DFT results

According to DFT-r2SCAN, Li2PtAl2 in P-3m1 has a compression modulus of 48 GPa.
At the r2SCAN+U level, rhombohedral K<sub>2</sub>Ni<sub>2</sub>C<sub>6</sub>O<sub>15</sub> in R-3c, No. 167 shows a calculated minimum direct band gap of 4.19 eV.
At the DFT-r2SCAN level, orthorhombic Tb<sub>2</sub>Ni<sub>2</sub>Zn in Immm, No. 71 shows a compression modulus of 95 GPa.
At the the study of doping limits (r2SCAN+rVV10, against HSE06's band edges) level, orthorhombic In<sub>3</sub>SbAs<sub>2</sub> in Cmc2<sub>1</sub>, No. 36 shows an E<sub>pin</sub>(p-type) − E<sub>VBM</sub> of -0.74 eV and an n-type Fermi-level pinning position below the conduction band edge of -0.96 eV.